Ga$_{2}$Pd$_{3}$Sc$_{2}$ (space group C2/m, #12) | r2SCAN | interband imaginary permittivity ε″ at 3 eV 14 | interband imaginary permittivity ε″ at 5 eV 8.5
CrW$_{4}$V$_{3}$ (space group P4/mmm, #123) | r2SCAN | interband imaginary permittivity ε″ at 3 eV 21 | interband imaginary permittivity ε″ at 5 eV 24